DFT results

one antimony atom on an unsupported 1H-phase MoS$_2$ monolayer with one sulfur vacancy on the upper side, TS for passing through the sheet by r²SCAN+rVV10 -> sheet deformation energy 7.40 eV
one Ne atom on free-standing monolayer 1H-WSe2 with two Se vacancies, one in each face and as close as they can be, permeation TS by r²SCAN+rVV10 (remark: bonds of the sheet break open; new bonds form within the sheet) -> deformation energy E$_{def}$ of the sheet 3.65 eV, net spin moment 0.00 μ_B
Ta single atom + V_Se(top) + V_Se(bottom), same column, in free-standing 1H-WSe$_2$ monolayer, TS for passing through the sheet by r²SCAN+rVV10 -> sheet deformation energy 6.38 eV
lone Pd atom on a substrate-free pristine 1T-ZrS$_2$ single layer, TS for passing through the sheet by r²SCAN+rVV10 -> sheet deformation energy 2.38 eV
lone Y atom on a free-standing graphene membrane with a divacancy, 4 of its perimeter carbon atoms being replaced by N, TS for passing through the sheet by r²SCAN+rVV10 -> sheet deformation energy 1.91 eV
lone V atom on a substrate-free pristine 1T-HfSe$_2$ single layer, TS for passing through the sheet by r²SCAN+rVV10 -> sheet deformation energy 3.87 eV
lone Ru atom on a substrate-free pristine 1T-HfSe$_2$ single layer, TS for passing through the sheet by r²SCAN+rVV10 -> sheet deformation energy 2.20 eV
one Kr atom on free-standing graphene with a six-atom hole (one ring) whose 6 rim atoms each carry one H, permeation TS by r²SCAN+rVV10 -> deformation energy E$_{def}$ of the sheet 1.29 eV, net spin moment 0.00 μ_B
one Ru atom on a free-standing 1H-MoSe$_2$ monolayer with an Se tetravacancy, two adjacent sites vacant in both the top and bottom faces, TS for passing through the sheet by r²SCAN+rVV10 -> sheet deformation energy 2.65 eV
lone indium adatom on suspended monolayer 1H-TaS$_2$ with one oxygen dopant replacing an S atom of the upper face, TS for passing through the sheet by rev-vdW-DF2 -> sheet deformation energy 5.93 eV
one V atom on a free-standing 1H-MoS$_2$ monolayer with an S tetravacancy, two adjacent sites vacant in both the top and bottom faces, TS for passing through the sheet by r²SCAN+rVV10 -> sheet deformation energy 1.55 eV
Na single atom + 21.8° 5/7 tilt GB (N-N bonds) in free-standing h-BN monolayer, TS for passing through the sheet by r²SCAN+rVV10 -> sheet deformation energy 5.97 eV
one Cu atom on free-standing pristine monolayer 1H-MoS2, at 4% biaxial tension, at the transition state for passing through by r²SCAN+rVV10 -> sheet deformation energy 2.98 eV
Mo single atom + V_Te(top) + V_Te(bottom), same column, in free-standing 1H-MoTe$_2$ monolayer, TS for passing through the sheet by r²SCAN+rVV10 (remark: the top is a crossing of two electronic states) -> sheet deformation energy 2.38 eV
one iridium atom on an unsupported 1H-MoS$_2$ monolayer with two neighbouring sulfur vacancies on the upper side, TS for passing through the sheet by r²SCAN+rVV10 (remark: the highest hop lies on one face, not in the crossing) -> sheet deformation energy 0.18 eV
one strontium atom on an unsupported 1H-phase TaS$_2$ monolayer with one sulfur vacancy on the upper side, TS for passing through the sheet by rev-vdW-DF2 -> sheet deformation energy 5.67 eV